Calculated properties

Q: What does r²SCAN give for tetragonal LiBO$_{2}$ (I-42d) (300 K)?
A: The 50% thermal conductivity accumulation frequency at 100 nm grain size is 192 cm⁻¹ and the 90% thermal conductivity accumulation frequency at 100 nm grain size is 426 cm⁻¹.

Task: estimate the r²SCAN+U result for SrVO3 (P21/m) (at 300 K).
Answer: 50% thermal conductivity accumulation frequency at 100 nm grain size 79 cm⁻¹ and 90% thermal conductivity accumulation frequency at 100 nm grain size 369 cm⁻¹

Q: What does r²SCAN+U give for rhombohedral CrVO$_{3}$ (R3c) (300 K)?
A: The 50% thermal conductivity accumulation frequency at 100 nm grain size is 156 cm⁻¹ and the 90% thermal conductivity accumulation frequency at 100 nm grain size is 298 cm⁻¹.

Q: What does r²SCAN give for orthorhombic Ca$_{2}$CuCoN$_{2}$ (Pmmm) (600 K)?
A: The 50% thermal conductivity accumulation frequency at 100 nm grain size is 137 cm⁻¹ and the 90% thermal conductivity accumulation frequency at 100 nm grain size is 300 cm⁻¹.

Task: estimate the r²SCAN+U result for brannerite-type MnV2O6 (C2/m) (at 300 K).
Answer: 50% thermal conductivity accumulation frequency at 100 nm grain size 128 cm⁻¹ and 90% thermal conductivity accumulation frequency at 100 nm grain size 576 cm⁻¹

Task: estimate the r²SCAN+rVV10 result for rhombohedral MnGe$_{2}$Te$_{4}$ (R-3m) (300 K).
Answer: 50% thermal conductivity accumulation frequency at 100 nm grain size 55 cm⁻¹ and 90% thermal conductivity accumulation frequency at 100 nm grain size 81 cm⁻¹

Task: estimate the r²SCAN result for CuAlSeS (Cc) (at 300 K).
Answer: 50% thermal conductivity accumulation frequency at 100 nm grain size 47 cm⁻¹ and 90% thermal conductivity accumulation frequency at 100 nm grain size 138 cm⁻¹

Task: estimate the r²SCAN result for CaBi2O4 (C2/m) (at 300 K).
Answer: 50% thermal conductivity accumulation frequency at 100 nm grain size 64 cm⁻¹ and 90% thermal conductivity accumulation frequency at 100 nm grain size 258 cm⁻¹

Task: estimate the r²SCAN result for Ac3O4I (P4/mmm) (at 600 K).
Answer: 50% thermal conductivity accumulation frequency at 100 nm grain size 69 cm⁻¹ and 90% thermal conductivity accumulation frequency at 100 nm grain size 335 cm⁻¹

Task: estimate the r²SCAN+rVV10 result for rhombohedral BaCaTe$_{2}$ (R-3m) (600 K).
Answer: 50% thermal conductivity accumulation frequency at 100 nm grain size 52 cm⁻¹ and 90% thermal conductivity accumulation frequency at 100 nm grain size 92 cm⁻¹

Q: What does r²SCAN give for monoclinic BiMgO(PO$_{4}$) (P2$_{1}$/c) (300 K)?
A: The 50% thermal conductivity accumulation frequency at 100 nm grain size is 52 cm⁻¹ and the 90% thermal conductivity accumulation frequency at 100 nm grain size is 253 cm⁻¹.

Task: estimate the r²SCAN result for triclinic AgMg(CO$_{3}$)$_{2}$ (P-1) (300 K).
Answer: 50% thermal conductivity accumulation frequency at 100 nm grain size 97 cm⁻¹ and 90% thermal conductivity accumulation frequency at 100 nm grain size 237 cm⁻¹

Q: What does r²SCAN give for orthorhombic Sr$_{2}$MnS$_{3}$ (Pnma) (600 K)?
A: The 50% thermal conductivity accumulation frequency at 100 nm grain size is 54 cm⁻¹ and the 90% thermal conductivity accumulation frequency at 100 nm grain size is 128 cm⁻¹.

Q: What does r²SCAN give for orthorhombic MgCd$_{2}$S$_{3}$ (Cmc2$_{1}$) (300 K)?
A: The 50% thermal conductivity accumulation frequency at 100 nm grain size is 43 cm⁻¹ and the 90% thermal conductivity accumulation frequency at 100 nm grain size is 99 cm⁻¹.

Q: What does r²SCAN give for Ca2Mg2As2O (I4/mmm) (at 300 K)?
A: The 50% thermal conductivity accumulation frequency at 100 nm grain size is 106 cm⁻¹ and the 90% thermal conductivity accumulation frequency at 100 nm grain size is 202 cm⁻¹.

Q: What does r²SCAN give for InNbO4 (Pnc2) (at 600 K)?
A: The 50% thermal conductivity accumulation frequency at 100 nm grain size is 84 cm⁻¹ and the 90% thermal conductivity accumulation frequency at 100 nm grain size is 275 cm⁻¹.

Task: estimate the r²SCAN result for monoclinic Ca$_{2}$Nb$_{2}$O$_{7}$ (C2/m) (300 K).
Answer: 50% thermal conductivity accumulation frequency at 100 nm grain size 73 cm⁻¹ and 90% thermal conductivity accumulation frequency at 100 nm grain size 281 cm⁻¹

Task: estimate the r²SCAN result for tetragonal MgInAlO$_{4}$ (P4$_{1}$22) (600 K).
Answer: 50% thermal conductivity accumulation frequency at 100 nm grain size 92 cm⁻¹ and 90% thermal conductivity accumulation frequency at 100 nm grain size 264 cm⁻¹

Q: What does r²SCAN+U give for monoclinic CoAl$_{4}$B$_{2}$O$_{10}$ (P2$_{1}$/c) (300 K)?
A: The 50% thermal conductivity accumulation frequency at 100 nm grain size is 134 cm⁻¹ and the 90% thermal conductivity accumulation frequency at 100 nm grain size is 348 cm⁻¹.

Task: estimate the r²SCAN result for Zn3CrN4 (Pmn21) (at 600 K).
Answer: 50% thermal conductivity accumulation frequency at 100 nm grain size 79 cm⁻¹ and 90% thermal conductivity accumulation frequency at 100 nm grain size 173 cm⁻¹

Q: What does r²SCAN+U give for triclinic InVO(PO$_{4}$) (P-1) (300 K)?
A: The 50% thermal conductivity accumulation frequency at 100 nm grain size is 74 cm⁻¹ and the 90% thermal conductivity accumulation frequency at 100 nm grain size is 278 cm⁻¹.

Task: estimate the r²SCAN result for Ca5Sn2P6 (Pbam) (at 300 K).
Answer: 50% thermal conductivity accumulation frequency at 100 nm grain size 64 cm⁻¹ and 90% thermal conductivity accumulation frequency at 100 nm grain size 159 cm⁻¹

Q: What does r²SCAN+rVV10 give for rhombohedral CaLaPS (R3m) (300 K)?
A: The 50% thermal conductivity accumulation frequency at 100 nm grain size is 85 cm⁻¹ and the 90% thermal conductivity accumulation frequency at 100 nm grain size is 173 cm⁻¹.

Q: What does r²SCAN give for monoclinic YAl$_{3}$O$_{6}$ (C2/c) (600 K)?
A: The 50% thermal conductivity accumulation frequency at 100 nm grain size is 102 cm⁻¹ and the 90% thermal conductivity accumulation frequency at 100 nm grain size is 435 cm⁻¹.